Within r2SCAN+rVV10, Ta(NMe2)5 adsorbed on bare Ge(100), with buckled dimers (p(2×2)) (coverage 0.78 per nm², reacted: split into TaC8H24N4 (on Ge) and C2H6N (on Ge), 1 Ta-N bond opened) (remark: this method missed its lab check; other products may be lower) is found to have a reactive adsorption energy E_ads vs. gas-phase adsorbate (more negative = stronger binding) of -2.09 eV.
F2 adsorbed on fluorinated wurtzite ZnO(10-10), with 11.9 F per nm² (coverage 0.75 per nm², reacted: split into 2 × F (on Zn), 1 F-F bond opened) was studied in ωB97M-V//r2SCAN+rVV10 (remark: not checked against measurements; the surface is metastable, as it has a lower form; other products may be lower), where its reactive adsorption energy E_ads vs. gas-phase adsorbate (more negative = stronger binding) equals -3.59 eV.
Si2H6 adsorbed on the clean Ti(0001) surface (coverage 0.84 per nm², reacted: split into Si2H2 (on Ti) and 4 × H (on Ti), 4 Si-H bonds opened) was studied in vdW-DF2 (remark: the same calculation in r2SCAN+rVV10 missed its lab check), where its reactive adsorption energy E_ads vs. gas-phase adsorbate (more negative = stronger binding) equals -5.51 eV.
Within HSE06-D3//r2SCAN+rVV10, AlMe2(OiPr) adsorbed on hydroxylated rutile SnO2(110), with 4.7 terminal OH and 4.7 bridging OH per nm² (coverage 0.78 per nm², reacted: AlC5H14O (with H from the surface, on O)) (remark: not checked against measurements; depends on the slab's thickness; counts from the monomer, though the vapour can be largely dimers) is found to have a reactive adsorption energy E_ads vs. gas-phase adsorbate (more negative = stronger binding) of -2.38 eV.
Within RPBE-D3//r2SCAN+rVV10, atomic N adsorbed on amorphous SiO2 with 2.1 OSiMe3 and 2.1 OH per nm² (coverage 0.69 per nm², reacted: CH3N (with CH3 from the surface, on Si)) (remark: not checked against measurements; one small patch, and a learned potential made the glass; the surface is metastable, as it has a lower form; other products may be lower) is found to have a reactive adsorption energy E_ads vs. gas-phase adsorbate (more negative = stronger binding) of -3.32 eV.
Within vdW-DF2, Br2 on Ru(0001) precovered with 0.25 ML O in hcp sites, (2×2) cell (coverage 0.99 per nm², reacted: split into 2 × Br (on Ru), 1 Br-Br bond opened) (remark: not checked against measurements) is found to have a reactive adsorption energy E_ads vs. gas-phase adsorbate (more negative = stronger binding) of -3.08 eV.
SiHMe3 adsorbed on bare W(110) (coverage 0.88 per nm², reacted: split into SiC3H9 (on W) and H (on W), 1 Si-H bond opened) was studied in rev-vdW-DF2 (remark: the same calculation in r2SCAN+rVV10 missed its lab check; other products may be lower), where its reactive adsorption energy E_ads vs. gas-phase adsorbate (more negative = stronger binding) equals -1.95 eV.
CF2 on aminated m-HfO2(001) (3.8 bridging NH2 and 3.8 bridging OH per nm²) (coverage 0.95 per nm², reacted: CHF2 (with H from the surface, on N)) was studied in rev-vdW-DF2//r2SCAN+rVV10 (remark: not checked against measurements; the surface is metastable, as it has a lower form; other products may be lower), where its reactive adsorption energy E_ads vs. gas-phase adsorbate (more negative = stronger binding) equals -2.71 eV.
XeF2 adsorbed on OH-terminated amorphous Al2O3 (7.2 OH nm⁻²) (coverage 0.90 per nm², reacted: split into Xe (unbound) and 2 × F (on Al), 2 Xe-F bonds opened) was studied in r2SCAN+rVV10 (remark: not checked against measurements; one small patch, and a learned potential made the glass; the surface is metastable, as it has a lower form; other products may be lower), where its reactive adsorption energy E_ads vs. gas-phase adsorbate (more negative = stronger binding) equals -1.98 eV.
Within r2SCAN+rVV10, SiHCl3 adsorbed on the clean Mo(110) surface (coverage 0.89 per nm², reacted: split into SiH (on Mo) and 3 × Cl (on Mo), 3 Si-Cl bonds opened) (remark: this method missed its lab check; other products may be lower) is found to have a reactive adsorption energy E_ads vs. gas-phase adsorbate (more negative = stronger binding) of -5.76 eV.
NF3 adsorbed at the hydroxylated (001) surface of anatase TiO2, with a terminal OH density of 4.7 nm⁻² (coverage 0.78 per nm², reacted: split into NO (with O from the surface, unbound) and 3 × F (on Ti), 3 F-N bonds opened) was studied in HSE06-D3//r2SCAN+rVV10 (remark: not checked against measurements; the real surface's reconstruction is left out; other products may be lower), where its reactive adsorption energy E_ads vs. gas-phase adsorbate (more negative = stronger binding) equals -4.13 eV.
acetylacetone (enol) adsorbed on fluorinated bixbyite Y2O3(111), with 3.1 bridging F per nm² (coverage 0.52 per nm², reacted: split into C5H7O2 (on Y) and H (on O), 1 O-H bond opened) was studied in HSE06-D3//r2SCAN+rVV10 (remark: not checked against measurements; other products may be lower), where its reactive adsorption energy E_ads vs. gas-phase adsorbate (more negative = stronger binding) equals -2.79 eV.
Within HSE06-D3//r2SCAN+rVV10, Hf(OEt)4 adsorbed on Si(100)-(2×1), with one Cl on each dimer atom (coverage 0.42 per nm², reacted: HfC8H20O4Cl2 (with Cl2 from the surface, on Si)) (remark: not checked against measurements; counts from the monomer, though the vapour can be largely dimers; other products may be lower) is found to have a reactive adsorption energy E_ads vs. gas-phase adsorbate (more negative = stronger binding) of -1.32 eV.
Within HSE06-D3//r2SCAN+rVV10, MoO2Cl2 on Cl-terminated Si0.5Ge0.5(100)-(2×1), with one Cl per dimer atom (coverage 0.82 per nm², reacted: MoO2Cl3 (with Cl from the surface, on Si)) (remark: not checked against measurements; one random arrangement of the alloy; other products may be lower) is found to have a reactive adsorption energy E_ads vs. gas-phase adsorbate (more negative = stronger binding) of -0.67 eV.
AsH3(ads) on bare cubic-phase TaN(100), distorted (coverage 0.65 per nm², reacted: split into AsH2 (on Ta) and H (on Ta), 1 As-H bond opened) was studied in r2SCAN+rVV10 (remark: this method missed its lab check; the thin slab distorts; the surface is metastable, as it has a lower form; other products may be lower), where its reactive adsorption energy E_ads vs. gas-phase adsorbate (more negative = stronger binding) equals -2.25 eV.
N2O adsorbed on the clean Pt(111) surface (coverage 0.94 per nm², reacted: split into N2 (on Pt) and O (on Pt), 1 N-O bond opened) was studied in rev-vdW-DF2 (remark: the same calculation in r2SCAN+rVV10 missed its lab check; other products may be lower), where its reactive adsorption energy E_ads vs. gas-phase adsorbate (more negative = stronger binding) equals -1.44 eV.
SiH4 adsorbed on the clean Cu(110) surface (coverage 0.93 per nm², reacted: split into SiH3 (on Cu) and H (on Cu), 1 Si-H bond opened) was studied in RPBE (remark: the same calculation in r2SCAN+rVV10 missed its lab check; other products may be lower), where its reactive adsorption energy E_ads vs. gas-phase adsorbate (more negative = stronger binding) equals -0.49 eV.
SiMe2(NMe2)2 adsorbed on bare α-MoO3(010) (coverage 0.77 per nm², reacted: split into SiC5H15N2 (on Mo and O) and CH3O (with O from the surface, unbound), 1 Si-C bond opened) was studied in RPBE-D3//r2SCAN+rVV10 (remark: not checked against measurements; other products may be lower), where its reactive adsorption energy E_ads vs. gas-phase adsorbate (more negative = stronger binding) equals -0.65 eV.
Within rev-vdW-DF2//r2SCAN+rVV10, AlMe2Cl adsorbed on bare β-Si3N4(0001) (coverage 0.67 per nm², reacted: split into Al (on N), 2 × CH3 (on Si) and Cl (on Si), 2 Al-C and 1 Al-Cl bonds opened) (remark: not checked against measurements; counts from the monomer, though the vapour can be largely dimers; the surface is metastable, as it has a lower form; other products may be lower) is found to have a reactive adsorption energy E_ads vs. gas-phase adsorbate (more negative = stronger binding) of -6.62 eV.
Within ωB97M-V//r2SCAN+rVV10, SiH2I2 on the hydroxylated (0001) surface of hexagonal La2O3 carrying 10.0 OH groups per nm² (coverage 0.83 per nm², reacted: split into SiH2I (on O) and I (on La), 1 I-Si bond opened) (remark: not checked against measurements; one of several forms of this termination; the surface is metastable, as it has a lower form; other products may be lower) is found to have a reactive adsorption energy E_ads vs. gas-phase adsorbate (more negative = stronger binding) of -3.30 eV.
H2S adsorbed on bare Ir(111) (coverage 0.98 per nm², reacted: split into S (on Ir) and 2 × H (on Ir), 2 S-H bonds opened) was studied in RPBE (remark: the same calculation in r2SCAN+rVV10 missed its lab check; other products may be lower), where its reactive adsorption energy E_ads vs. gas-phase adsorbate (more negative = stronger binding) equals -2.12 eV.
trisilylamine adsorbed on bare amorphous InGaZnO4 (coverage 0.86 per nm², reacted: split into Si3NH8 (on O and Zn) and H (on Ga), 1 Si-H bond opened) was studied in rev-vdW-DF2//r2SCAN+rVV10 (remark: not checked against measurements; one small patch, and a learned potential made the glass; other products may be lower), where its reactive adsorption energy E_ads vs. gas-phase adsorbate (more negative = stronger binding) equals -2.56 eV.
Within HSE06-D3//r2SCAN+rVV10, F2 adsorbed on hydroxylated monoclinic ZrO2(-111), with 4.5 bridging OH per nm² (coverage 0.75 per nm², reacted: split into 2 × F (on Zr), 1 F-F bond opened) (remark: not checked against measurements) is found to have a reactive adsorption energy E_ads vs. gas-phase adsorbate (more negative = stronger binding) of -4.40 eV.
SiH2Cl2 adsorbed on bare Co(0001) (coverage 1.19 per nm², reacted: split into SiCl2 (on Co) and 2 × H (on Co), 2 Si-H bonds opened) was studied in vdW-DF2 (remark: the same calculation in r2SCAN+rVV10 missed its lab check), where its reactive adsorption energy E_ads vs. gas-phase adsorbate (more negative = stronger binding) equals -1.03 eV.